Computed values

Calculations on orthorhombic AgAsLi2S2Se2 (Fmm2) with DFT-r2SCAN yield a longitudinal speed of sound in a polycrystal of 3.705 km/s, a transverse speed of sound in a polycrystal of 1.809 km/s and an elastic Debye temperature of 214.2 K. Calculations on monoclinic Ag2BiKNa3Sb (Pm) with DFT-PBEsol yield a longitudinal speed of sound in a polycrystal of 2.863 km/s, a transverse speed of sound in a polycrystal of 1.575 km/s and an elastic Debye temperature of 171.6 K.